Calculated properties

OFR2 predicts that O substituting for N in ScZrN (P3m1) (1 in 9) (remark: doubtful: it includes the strain energy of another functional's geometry) has a substitution energy E_sub of -1.62 eV.
HSE06 gives the neutral point defect Vac_{P} (site 2 of 4) in Al6P4AsSb (No. 6) (48-atom supercell) a calculated widest DOS gap near the Fermi level EF of 0.630 eV, a calculated E_LUMO − E_HOMO of 0.630 eV, a total spin moment ms of the cell of 1 Bohr magnetons and a largest local magnetic moment (spin contribution) of 0.069 Bohr magnetons.
HSE06 gives PbSn3Te2Se2 (Cmmm) (remark: doubtful: it includes the strain energy of another functional's geometry) an alloy formation enthalpy from the Cmmm parent compounds PbSn3Te4 and PbSn3Se4 of 38.87 meV/atom.
DD-r²SCANH predicts that the point defect Bi_{Sb} in RbSrSb (No. 129) (on 1 of 8 sublattice sites) has a calculated widest DOS gap near the Fermi level EF of 2.181 eV and a calculated E_LUMO − E_HOMO of 2.181 eV.